| Formula | Space group | Case | Method | Remark | Result |
|---|---|---|---|---|---|
| Cd4Se3S | Pmm2 | - | r2SCAN+rVV10 | - | max. principal κL (300 K, BTE, r2SCAN) 5.99 W/m-K |
| geikielite (TiMgO3) | - | - | DFT (r2SCAN) | - | max. principal κL (300 K, BTE, r2SCAN) 12.30 W/m-K; increase in κL from natural abundance to isotopically pure at 300 K in r2SCAN 1.13 % |
| Mg3CaO4 | Pm-3m | - | DFT (r2SCAN) | - | max. principal κL (300 K, BTE, r2SCAN) 13.44 W/m-K |
| AgGdTe2 | P-421m | temperature: 300 | DFT (r2SCAN) | without scattering by spins | max. principal κL (300 K, BTE, r2SCAN) 0.98 W/m-K; isotopically pure average lattice thermal conductivity at 300 K (r2SCAN, BTE) 0.98 W/m-K; lattice contribution to the thermal conductivity along a at 300 K (Boltzmann transport, r2SCAN functional) 0.98 W/m-K; b-axis lattice thermal conductivity at 300 K from the Boltzmann transport equation with r2SCAN 0.98 W/m-K; c-axis lattice thermal conductivity at 300 K from the Boltzmann transport equation with r2SCAN 0.98 W/m-K |
| Er2GaTe | C2/m | temperature: 300 | DFT (r2SCAN) | without scattering by electrons; metallic, and in good metals electrons carry most of the heat; the lattice part leaves out scattering by electrons, so may be too high | max. principal κL (300 K, BTE, r2SCAN) 1.76 W/m-K; isotopically pure average lattice thermal conductivity at 300 K (r2SCAN, BTE) 1.41 W/m-K; lattice contribution to the thermal conductivity along a at 300 K (Boltzmann transport, r2SCAN functional) 1.58 W/m-K; b-axis lattice thermal conductivity at 300 K from the Boltzmann transport equation with r2SCAN 1.04 W/m-K; c-axis lattice thermal conductivity at 300 K from the Boltzmann transport equation with r2SCAN 1.64 W/m-K |
| GeSeS | I212121 | temperature: 300 | r2SCAN+rVV10 | - | max. principal κL (300 K, BTE, r2SCAN) 5.54 W/m-K; isotopically pure average lattice thermal conductivity at 300 K (r2SCAN, BTE) 4.34 W/m-K; four-phonon contribution to the total scattering rate of heat-carrying phonons at 300 K (BTE, r2SCAN) 14.3 %; Λ at κ_cum/κL = 0.5 (r2SCAN phonon BTE, 300 K) 28.3 nm; lattice contribution to the thermal conductivity along a at 300 K (Boltzmann transport, r2SCAN functional) 3.43 W/m-K; b-axis lattice thermal conductivity at 300 K from the Boltzmann transport equation with r2SCAN 3.65 W/m-K |
| TaMg2N3 | Cmc21 | temperature: 300, grain: 1 | DFT (r2SCAN) | - | max. principal κL (300 K, BTE, r2SCAN) 37.55 W/m-K; isotopically pure average lattice thermal conductivity at 300 K (r2SCAN, BTE) 34.45 W/m-K; four-phonon contribution to the total scattering rate of heat-carrying phonons at 300 K (BTE, r2SCAN) 2.2 %; Λ at κ_cum/κL = 0.5 (r2SCAN phonon BTE, 300 K) 184.7 nm; lattice contribution to the thermal conductivity along a at 300 K (Boltzmann transport, r2SCAN functional) 31.39 W/m-K; b-axis lattice thermal conductivity at 300 K from the Boltzmann transport equation with r2SCAN 32.23 W/m-K |
| spinel Al2HgS4 | - | - | r2SCAN+rVV10 | - | max. principal κL (300 K, BTE, r2SCAN) 3.84 W/m-K |
| In2SiTe | I-42d | - | r2SCAN+rVV10 | - | max. principal κL (300 K, BTE, r2SCAN) 6.55 W/m-K |
| MgP2 | Pna21 | - | r2SCAN+rVV10 | - | max. principal κL (300 K, BTE, r2SCAN) 13.48 W/m-K |
| Ba3Al3P5 | R-3c | - | r2SCAN+rVV10 | - | max. principal κL (300 K, BTE, r2SCAN) 1.63 W/m-K |
| Mg2GeSiP4 | I-4 | - | DFT (r2SCAN) | - | max. principal κL (300 K, BTE, r2SCAN) 22.00 W/m-K |
| In4S3 | Pnnm | - | r2SCAN+rVV10 | - | max. principal κL (300 K, BTE, r2SCAN) 1.23 W/m-K |
| MnCo4S8 | F-43m | temperature: 300 | DFT (r2SCAN) | without scattering by electrons or spins; metallic, and in good metals electrons carry most of the heat; the lattice part leaves out scattering by electrons, so may be too high | max. principal κL (300 K, BTE, r2SCAN) 13.56 W/m-K; isotopically pure average lattice thermal conductivity at 300 K (r2SCAN, BTE) 13.61 W/m-K; lattice contribution to the thermal conductivity along a at 300 K (Boltzmann transport, r2SCAN functional) 13.56 W/m-K; b-axis lattice thermal conductivity at 300 K from the Boltzmann transport equation with r2SCAN 13.56 W/m-K; c-axis lattice thermal conductivity at 300 K from the Boltzmann transport equation with r2SCAN 13.56 W/m-K |
| Y4SrBaO8 | Pmc21 | - | DFT (r2SCAN) | - | max. principal κL (300 K, BTE, r2SCAN) 6.50 W/m-K |
| AgIn5S8 | F-43m | - | DFT (r2SCAN) | - | max. principal κL (300 K, BTE, r2SCAN) 2.29 W/m-K |